DFT results

revPBE run on Ga3PAs2 (space group Imm2), (100) surface, 4.0 Å film (remark: doubtful: it includes the strain energy of another functional's geometry) finished: E_surf = 0.42 J m⁻²